Calculated properties

r2SCAN with the coupling to phonons run on tetragonal Ga5Ni (space group I4/mcm, #140) finished: Sommerfeld constant γ from r2SCAN = 3.86 mJ/(mol K²)
r2SCAN with the coupling to phonons run on orthorhombic Zn2Er (space group Imma, #74) finished: Sommerfeld constant γ from r2SCAN = 4.76 mJ/(mol K²)